First-principles data

DFT-LDA run on Rb2Au2SeTe(0 1 0) surface (Amm2, orthorhombic), d_slab = 10.5 Å (remark: doubtful: it includes the strain energy of another functional's geometry) finished: surface formation energy = 0.2 J/m²
DFT-LDA run on rock salt YSe(0 0 1) surface (Fm-3m, cubic), d_slab = 14.2 Å (remark: doubtful: it includes the strain energy of another functional's geometry) finished: surface formation energy = 0.7 J/m²
PBEsol+D3(BJ) run on InAlO3 (R3c), (11-20) surface, 5.1 Å film (remark: doubtful: it includes the strain energy of another functional's geometry) finished: surface formation energy = 1.8 J/m²
r2SCAN+rVV10 run on Nb3B4 (Immm), (010) surface, 8.2 Å film finished: surface formation energy = 4.1 J/m²
DFT-LDA run on SrPd2Al(0 1 0) surface (Pmmn, orthorhombic), d_slab = 3.4 Å finished: surface formation energy = 1.6 J/m²
MACE-MPA-0 (machine-learned potential) run on MoRu2(0001) surface (P63/mmc, hexagonal), d_slab = 6.5 Å finished: surface formation energy = 2.1 J/m²
r2SCAN+rVV10 run on FePt3Ga(1 0 0) surface (C2/c, monoclinic), d_slab = 4.4 Å finished: surface formation energy = 1.8 J/m²
DFT (PBEsol) run on HfZrAsP(11-20) surface (R3m, rhombohedral), d_slab = 5.5 Å finished: surface formation energy = 1.9 J/m²
HSE06 hybrid DFT run on Zr4AlC2Sb(11-20) surface (P-6m2, hexagonal), d_slab = 5.0 Å (remark: doubtful: it includes the strain energy of another functional's geometry) finished: surface formation energy = 2.0 J/m²
SevenNet-l3i5 (machine-learned potential) run on Pt6Ni5P (Immm), (010) surface, 10.4 Å film finished: surface formation energy = 2.1 J/m²
r2SCAN meta-GGA run on Zr2Nb2C3(0 0 1) surface (C2/m, monoclinic), d_slab = 5.3 Å finished: surface formation energy = 2.4 J/m²
MACE-MPA-0 (machine-learned potential) run on CoPTe (P21/c), (110) surface, 12.2 Å film finished: surface formation energy = 0.9 J/m²
DFT (PBEsol) run on SrZn2InGa(1 0 0) surface (I4mm, tetragonal), d_slab = 4.4 Å finished: surface formation energy = 0.9 J/m²
r2SCAN meta-GGA run on InGa2Al3P6(1 0 0) surface (C2, monoclinic), d_slab = 17.6 Å finished: surface formation energy = 0.9 J/m²
r2SCAN+SOC run on TiPtSi2(0 1 0) surface (Pmn21, orthorhombic), d_slab = 16.7 Å (remark: doubtful: it includes the strain energy of another functional's geometry) finished: surface formation energy = 1.6 J/m²
r2SCAN meta-GGA run on HfTiNbPd(1 1 0) surface (P4mm, tetragonal), d_slab = 11.5 Å finished: surface formation energy = 2.1 J/m²